[r2SCAN+rVV10//rev-vdW-DF2] cleavage of CH3 from Si(CH3)2(OC(CH3)(CHC(CH3)(O))) to form Si(CH3)(OC(CH3)(CHC(CH3)(O))) on Ni(111) (reactant and both products adsorbed) (remark: the same calculation in rev-vdW-DF2 missed its lab check): activation barrier from the adsorbed reactant = 0.36 eV
[PBEsol on HSE06 geometries] orthorhombic HfO2(100)/amorphous SiO2 stack, interstitial O (charge -2; 4.1 Å into the amorphous SiO2 from the interface; nearest its centre are O at 0.0 Å, Si at 1.6 Å and Si at 1.7 Å) in a stack (remark: atoms' shifts narrowly missed their lab check; one small model of the interface; atoms move off their sites): initial-state O 1s binding-energy shift caused by the defect (one atom 3.7 Å from the defect's centre) = -0.74 eV, initial-state O 1s binding-energy shift caused by the defect (one atom 3.8 Å from the defect's centre) = -0.55 eV, initial-state Si 2p binding-energy shift caused by the defect (one atom 3.8 Å from the defect's centre) = -0.68 eV, initial-state Si 2p binding-energy shift caused by the defect (one atom 4.0 Å from the defect's centre) = -0.40 eV
[HISS + transition-state theory with r2SCAN prefactors] oxygen vacancy in amorphous Ga2O3, N = 180 atoms, sample 6 (remark: a learned potential made the glass; not checked against measurements; corrected for the glass's own relaxation): log10 of the defect's diffusivity in cm²/s (at 100 °C, Fermi level at the conduction band minimum, with trapping at charge 0) = -37.3, log10 of the defect's diffusivity in cm²/s (at 200 °C, Fermi level at the conduction band minimum, with trapping at charge 0) = -29.5, log10 of the defect's diffusivity in cm²/s (at 300 °C, Fermi level at the conduction band minimum, with trapping at charge 0) = -24.5, log10 of the defect's diffusivity in cm²/s (at 400 °C, Fermi level at the conduction band minimum, with trapping at charge 0) = -21.0
[r2SCAN ΔSCF on r2SCAN+rVV10 geometries] hydroxylated monoclinic HfO2(-111), with 2.3 terminal OH and 2.3 bridging OH per nm², C atom (bonded to 3 H and C) of intact adsorbed BuNH2, coverage 0.76 per nm² (remark: its lab check passed, but had no case like this): core-level C 1s binding energy (from the vacuum level of the adsorbate-free surface, calibrated to one measured line) = 290.13 eV
[r2SCAN+rVV10] OH/H-terminated Ge(100)-(2×1) (one of each per dimer, all OH on the same side of the dimer row), band of the Ge-O stretch of OH bonded to Ge (3 modes per cell) at the reacting site before the step O-H* + SiMe3(NMe2) → O-SiMe3* + HNMe2, in-plane cell area of 1.3 nm² (remark: not checked against measurements; this method's intensities are noisy on Si and Ge, and weak ones by twofold or more): infrared intensity (per cell, field normal to the surface) = 80 km/mol
[LAK on r2SCAN geometries] a-InGaZnO (In:Ga:Zn = 4:2:3), Zn atom (neighbours O at 1.97, 1.98, 2.15 and 2.20 Å; nearest metal In at 3.06 Å; 2.03 Å from the defect) at an O vacancy (charge +1; the missing O was bonded to 3 In and 1 Zn; nearest metals Zn at 2.0 Å, In at 2.1 Å, In at 2.6 Å, In at 3.1 Å and Zn at 3.6 Å) (remark: not checked against measurements; a learned potential made the glass; it may ionize in a larger cell; the isotropic part lacks core polarization; this form is never the stable one in HSE06): isotropic ⁶⁷Zn hyperfine coupling = 73.4 MHz, principal ⁶⁷Zn hyperfine value (smallest in size) = 70.6 MHz, principal ⁶⁷Zn hyperfine value (middle in size) = 71.7 MHz, principal ⁶⁷Zn hyperfine value (largest in size) = 78.0 MHz
[ωB97M-V//ωB97X-D3(BJ)] gaseous WO2(NH2)2, name: diamidodioxotungsten: N 2p share of the orbital emptied by vertical ionization = 90 %, O 2p share of the orbital emptied by vertical ionization = 9 %, root-mean-square radius of the orbital emptied by vertical ionization = 1.9 Å
[r2SCAN+rVV10] single Pt atom on freestanding pristine monolayer HfS2 in the 1T phase, at its adsorption site: Bader charge of Pt = -0.19 e, Hirshfeld moment of Pt = 0.00 μB, net spin moment = 0 μB, shortest Pt-S distance = 2.33 Å, shortest Pt-Hf distance = 2.83 Å
[RPBE//rev-vdW-DF2] reaction Rh(Me-amd)(CO)2* → Rh(Me-amd)(CO)* + CO* on Si-terminated MnP-type RhSi(011) (axes b < a < c), Me-amd: N,N'-dimethylacetamidinate (remark: this method puts whole depositions too far uphill): reaction energy (each species adsorbed separately) = -0.10 eV
[r2SCAN] amorphous In-Zn oxide (In:Zn = 1:1), In atom (with a share of the trapped electrons; neighbours O at 2.05, 2.18 and 2.22 Å; nearest metal In at 2.95 Å; 3.88 Å from the defect) at interstitial H (charge -1; as a hydroxyl; nearest metals In at 2.6 Å, In at 2.6 Å, Zn at 2.7 Å, In at 2.7 Å and In at 2.9 Å) (remark: not checked against measurements; a learned potential made the glass; it may ionize in a larger cell; metals trap two of the electrons, and in HSE06 such forms are almost never as stable as charge +1; without the cell's charged background, about 0.2 eV higher per unit of positive charge; with the core hole its sign may differ): initial-state In 1s binding-energy shift (relative to its element's mean in the defect-free film) = 0.56 eV, initial-state In 1s binding-energy shift (relative to the same atom without the defect) = -0.01 eV
[transition-state theory on r2SCAN+rVV10] amorphous SiO2 with 4.1 OH per 100 Å² of surface, reaction O-H* + MoO2Cl2 → O-MoO2Cl* + HCl at a full inhibitor layer of tris(dimethylamino)(methyl)silane (bound by SiMe(NMe2)3 + H* → SiC5H15N2* + C2H7N; 1.4 per nm²), 1.45 nm² periodic slab, gas held at 10 Pa (remark: not checked against measurements; one patch of a glass that a learned potential made; the slab has a lower form; with estimated vibrations): log10 of the net rate per site in s⁻¹, ignoring competing reactions (250 °C) = -1.2, log10 of the net rate per site in s⁻¹, ignoring competing reactions (400 °C) = -1.3, log10 of the net rate per site in s⁻¹, ignoring competing reactions (550 °C) = -1.3
[r2SCAN + T-matrix and Boltzmann transport] zinc blende CSi, Al_C, defect charge +1, spin moment 2 μB, concentration 1·10²⁰ cm⁻³, neglecting scattering by free electrons and holes (remark: this method missed its lab check on dopants that give free carriers; the defect's scattering is probably a little low; leaves out scattering by the defect's spin or reorientation; rough, as its electronic state depends on the k-points): mean phonon-defect scattering rate (2 THz) = 0.95 ns⁻¹, mean phonon-defect scattering rate (3 THz) = 6.7 ns⁻¹, mean phonon-defect scattering rate (4 THz) = 46 ns⁻¹, mean phonon-defect scattering rate (6 THz) = 390 ns⁻¹, mean phonon-defect scattering rate (8 THz) = 230 ns⁻¹, mean phonon-defect scattering rate (12 THz) = 140 ns⁻¹
[r2SCAN-D4//ωB97X-D3(BJ)] gas-phase dissociation GeH3(OMe) → GeH2(OMe) + H (remark: not checked against measurements): bond dissociation energy at 0 K = 3.37 eV
[PBEsol ΔSCF on r2SCAN+rVV10 geometries] pristine NiSi(010) in the Pnma setting with b as the smallest lattice parameter, surface Ni atom (bonded to 4 Si, and to Cl of the adsorbate; 0.2 Å above the adsorbate-free surface's top heavy atom; one of 2 alike) beside reacted WOCl4 (split into Cl3OW (on Ni and Si) and Cl (on Si)), adsorption density 0.89 nm⁻² (remark: its lab check passed, but had no case like this; the thin slab distorts; the surface is metastable, as it has a lower form; its calibration, in a metal, may not carry over; other products may be lower): core-level Ni 2p3/2 binding energy (from the Fermi level, calibrated to one measured line) = 852.79 eV
[r2SCAN-D4/SMD//B3LYP-D4] aqueous cleavage of the Si-F bond of Si(OSiH3)3-F (a cluster model of fluorinated SiO2) by HO2⁻ (keeping its O-O bond), associative pathway, 3 additional explicit waters, etchant concentration 1 mol/L (remark: this method missed its lab check): Gibbs energy barrier at 25 °C (largest rise from the reactants or any minimum reached first) = 30.8 kJ/mol, log10 of the Eyring rate per bond in s⁻¹ (25 °C, 1 mol/L of etchant) = 7.4
[HSE06 on r2SCAN geometries] InP in F-43m, isotropic in-plane tensile strain, (111) orientation, out-of-plane lattice spacing optimized (remark: on a coarse k-mesh that may miss the band edges): band gap (at r2SCAN's highest stress) = 0.25 eV
[RPBE//r2SCAN+rVV10] Cl/Mo(100) with 5.1 Cl atoms nm⁻² adsorbed on the originally clean surface, reaction HCl(g) → Cl(surface) + 1/2 H2(g), surface area of 0.79 nm² per cell (remark: r2SCAN+rVV10 missed its lab check; a rebuilt layer, which a real surface needn't reach; r2SCAN+rVV10's magnetism here may be an artefact): mean reaction energy (from zero up to this coverage) = -1.93 eV
[RPBE] interstitial N at the coincidence interface of tetragonal MoSi2(110) with N-terminated wurtzite AlN(000-1), areal solute density 1/0.71 nm⁻², commensurate 4:9 surface cells, θ = 0.1°, ε(AlN) = -2.8%, -3.1% (remark: the same calculation in r2SCAN missed its lab check; an idealized interface, with no sites tried inside the AlN; the conductor would break within itself first; the fracture surfaces are metastable; includes a transfer of charge that parted faces wouldn't have): Rice-Wang change in the work of separation per solute atom (negative if embrittling) (solute on the AlN fracture surface) = -0.45 eV
[PBEsol] periodic (001) heterostructure of alternating SrTiO3 and BaTiO3 perovskite layers, 1 and 1 cation planes in turn, stress-free, space group Cm, pseudocubic axes a ≤ b (remark: the same calculation in PBEsol on the r2SCAN+rVV10 structure missed its lab check): optical permittivity along a = 6.09, optical permittivity along b = 6.09, optical permittivity along c = 6.18
[r2SCAN+rVV10//rev-vdW-DF2] NH adsorbed on Rh(111) already carrying 13.9 F adatoms per square nanometre, in-plane cell area 1.01 nm² (remark: the same calculation in rev-vdW-DF2 missed its lab check on clean surfaces; the slab's lower magnetic state isn't used): formation energy (against NH3(g) and H2(g)) = 0.99 eV, change in adsorption energy from the clean surface (positive if weaker) = 1.27 eV
[r2SCAN] polar orthorhombic (Pca21) ZrO2 with Ce on 6.25% of the cation sites, (111) film at -1% biaxial strain, one quasi-random Zr30Ce2O64 cell, uniform polarization reversal with the polar and spacer layers swapping roles (remark: not checked against measurements): switching barrier = 29.0 meV per formula unit, energy of the reversed state relative to the start, with the dopants left in place = 0.0 meV per formula unit, spontaneous polarization (half the charge switched along c) = 50.5 μC/cm²
[PBEsol] O-deficient, Al-doped monoclinic HfO2 (P21/c), 12.5% of cation sites holding Al and 3.12% of O sites empty for charge neutrality, epitaxial constraint: polar phase (111), biaxial strain 0%, orientation of lowest energy for this phase, 1 SQS, Hf28Al4O62 (remark: not checked against measurements): mean static permittivity (at fixed strain) = 21.9, static permittivity normal to the film (at fixed strain, with its long axis at about 55° to the film's normal, its twofold axis at about 55° to the film's normal and the normal within its acute angle) = 18.7, mean optical permittivity = 4.71, lowest principal static permittivity (at fixed strain) = 15.6, middle principal static permittivity (at fixed strain) = 20.3, highest principal static permittivity (at fixed strain) = 29.9
[HSE06 (partly with r2SCAN force constants) + T-matrix and Boltzmann transport] wurtzite GaN in P63mc, H on N's site, neutral, H relaxed off the site, like an interstitial beside a vacancy, 1e20 defects/cm³ (remark: the same calculation in r2SCAN missed its lab check; from a small supercell, whose images affect the defect strongly): mean phonon-defect scattering rate from the mass change alone (1 THz) = 0.0014 ns⁻¹, mean phonon-defect scattering rate from the mass change alone (1.5 THz) = 0.0070 ns⁻¹, mean phonon-defect scattering rate from the mass change alone (2 THz) = 0.021 ns⁻¹, mean phonon-defect scattering rate from the mass change alone (3 THz) = 0.098 ns⁻¹, mean phonon-defect scattering rate from the mass change alone (4 THz) = 0.32 ns⁻¹, mean phonon-defect scattering rate from the mass change alone (6 THz) = 0.66 ns⁻¹
[ωB97M-V//ωB97X-D3(BJ)] the gas-phase dissociation CrO2H(OiPr)⁻ → CrO2(OiPr)⁻ + H (remark: not checked against measurements; the double hybrid and the other functionals disagree): dissociation energy at 0 K = 2.28 eV